Computed values

Q: What does r2SCAN-D4 on a saddle from the learned potential OrbMol-v2 give for gas-phase CH₃CH₂I activation by MoBr₄ through oxidative addition to yield Mo(C₂H₅)Br₄I (remark: not checked against measurements; DFT didn't confirm this saddle; backside and radical paths weren't searched)?
A: The E(TS) − E(separated reactants), triplet path is 144.9 kJ mol⁻¹.

Task: estimate the ωB97M-V on a saddle from the learned potential OrbMol-v2 result for the exchange reaction RhCl(PF₃)₂(g) + SiH(CH₃)₃(g) → RhH(PF₃)₂(g) + SiCl(CH₃)₃(g) (remark: not checked against measurements; DFT didn't confirm this saddle).
Answer: TS electronic energy relative to the isolated reactants (singlet surface, step 1 of 2) -103.4 kJ mol⁻¹

Task: estimate the PW6B95-D3(BJ) on a saddle from the learned potential OrbMol-v2 result for the gas-phase protolysis NbH3Cp2 + HI → NbH3CpI + CpH (remark: not checked against measurements; DFT didn't confirm this saddle).
Answer: TS electronic energy relative to the isolated reactants (singlet surface, step 1 of 2) 94.5 kJ mol⁻¹

Q: What does PBE0-D3(BJ) on a saddle from the learned potential OrbMol-v2 give for the gas-phase oxidative addition NbHCp2 + H2 → NbH3Cp2 (remark: not checked against measurements; DFT didn't confirm this saddle)?
A: The E(TS) − E(separated reactants), triplet path is 247.3 kJ mol⁻¹.

Task: estimate the PBE0-D3(BJ) on a saddle from the learned potential OrbMol-v2 result for gas-phase HI activation by CoCl₂ through oxidative addition to yield CoHCl₂I (remark: not checked against measurements; DFT didn't confirm this saddle).
Answer: transition-state electronic energy relative to the separated reactants (quartet path) 162.9 kJ/mol

Q: What does ωB97M-V on a saddle from the learned potential OrbMol-v2 give for gas-phase SiH₂Cl₂ activation by Ir(CH₂CHCH₂)(CO)₃ through oxidative addition to yield IrH(CH₂CHCH₂)(SiHCl₂)(CO)₃ (remark: not checked against measurements; DFT didn't confirm this saddle)?
A: The saddle-point electronic energy on the singlet PES relative to the reactant asymptote is 31.4 kJ mol⁻¹.

Q: What does PBE0-D3(BJ) on a saddle from the learned potential OrbMol-v2 give for the gas-phase ligand exchange MoOF4 + Zn(C2H5)2 → MoO(C2H5)F3 + Zn(C2H5)F (remark: not checked against measurements; DFT didn't confirm this saddle)?
A: The saddle-point electronic energy on the singlet PES relative to the reactant asymptote is 6.5 kJ mol⁻¹.

Task: estimate the r2SCAN-D4 on a saddle from the learned potential OrbMol-v2 result for the gas-phase protolysis MoHCp(CO)3 + HI → MoCpI(CO)3 + H2 (remark: not checked against measurements; DFT didn't confirm this saddle).
Answer: saddle-point electronic energy on the singlet PES relative to the reactant asymptote 118.2 kJ mol⁻¹

Q: What does PW6B95-D3(BJ) on a saddle from the learned potential OrbMol-v2 give for the gas-phase ligand exchange SiCl(CH3)3 + SiCl(CH3)3 → SiCl2(CH3)2 + Si(CH3)4 (remark: not checked against measurements; DFT didn't confirm this saddle)?
A: The TS electronic energy relative to the isolated reactants (singlet surface, step 2 of 2) is 204.8 kJ mol⁻¹.

Task: estimate the PW6B95-D3(BJ) on a saddle from the learned potential OrbMol-v2 result for the gas-phase silylation ZrF4 + SiHCl3 → Zr(SiCl3)F3 + HF (remark: not checked against measurements; DFT didn't confirm this saddle).
Answer: TS electronic energy relative to the isolated reactants (singlet surface, step 2 of 2) 172.7 kJ mol⁻¹

Q: What does ωB97M-V on a saddle from the learned potential OrbMol-v2 give for the gas-phase reaction WF6 + Si(OH)3(Si(OH)3) → W(Si(OH)3)F5 + SiF(OH)3 (second reactant: a molecular model of an oxygen vacancy, which is an Si-Si bond; surface modeled: silica) (remark: not checked against measurements; DFT didn't confirm this saddle)?
A: The saddle-point electronic energy on the singlet PES relative to the reactant asymptote is 117.8 kJ mol⁻¹.

Q: What does PBE0-D3(BJ) on a saddle from the learned potential OrbMol-v2 give for RuCl₄ + Si₂Cl₆ → Ru(SiCl₃)Cl₃ + SiCl₄ (silylation, gas phase) (remark: not checked against measurements; DFT didn't confirm this saddle; a ground state's spin is unsure)?
A: The saddle-point electronic energy on the singlet PES relative to the reactant asymptote is 86.1 kJ mol⁻¹.

Q: What does PBE0-D3(BJ) on a saddle from the learned potential OrbMol-v2 give for the gas-phase abstraction Ru(CH3)Cp(CO)2 + O → Ru(CH2)Cp(CO)2 + OH (remark: not checked against measurements; DFT didn't confirm this saddle)?
A: The transition-state electronic energy relative to the separated reactants, triplet path, step 2 of 2 is -25.0 kJ mol⁻¹.